DFT results

[PBE] 15R-silicon carbide, neutral Si_C (site 5 of 5), 40-atom cell: average outward relaxation of the first-neighbor shell around the defect = 0.220 Å, largest displacement of a host atom = 0.319 Å